Calculated properties

NaBS<sub>2</sub> (sodium metathioborate) (R-3c), (11-20) face, Na (out of Na<sub>2</sub>S) termination above NaS (out of Na<sub>2</sub>S) and S by r²SCAN => surface energy σ 0.31 J/m2
AlH<sub>4</sub>KO<sub>14</sub>P<sub>4</sub> (P-1), (0 1 0) face, a half layer of KH<sub>2</sub> termination above O by r2SCAN+rVV10 => surface energy σ 0.36 J/m2
CaNNiSi (P4/nmm), (0 0 1) face, CaN termination above Si by r²SCAN => surface energy σ 0.93 J/m2
NiIn(BO3)2 (P-1), (011) surface, ending in O over O and NiInB2O2 by r2SCAN+U => surface energy σ 0.69 J/m2
Nb<sub>4</sub>NiP (P4/mcc), (0 0 1) face, a half layer of NiP termination above 4 Nb by r²SCAN => surface energy σ 2.45 J/m2
Ca3In2As4 (Pnnm), (100) surface, ending in half a plane of Ca over In by r2SCAN+rVV10 => surface energy σ 0.71 J/m2
NiPd<sub>3</sub> (P4/mmm), (1 0 2) face, Pd termination above NiPd by r²SCAN => surface energy σ 1.57 J/m2
Cr6C2N (P-31m), (0001) surface, ending in half a plane of N over 2 Cr by r²SCAN => surface energy σ 2.42 J/m2
Zr5MnSb3 (P-62m), (10-10) surface, ending in Sb over Sb and 2 Zr by r²SCAN => surface energy σ 1.13 J/m2
CuITe<sub>2</sub> (P2<sub>1</sub>/c), (1 0 -2) face, CuI termination above Te by r2SCAN+rVV10 => surface energy σ 0.31 J/m2
Ca2BN2F (Pnma), (001) surface, ending in Ca over N by r²SCAN => surface energy σ 0.93 J/m2
trigonal ErH3 (P-3c1), (0001) facet, top layer 3 H, then H by r²SCAN => surface energy σ 0.62 J/m2